First-principles data

formula	space group	system	theory	volume per atom [Å³/atom]
rhombohedral CuKCl2	R-3m	-	PBEsol	35
cubic SnPdScMg	F-43m	-	BLYP	21
monoclinic Bi2YLa	C2/m	-	HSE06	34
monoclinic HfMg2O4	C2/m	(100) in-plane biaxial strain of -2.25%	r²SCAN	12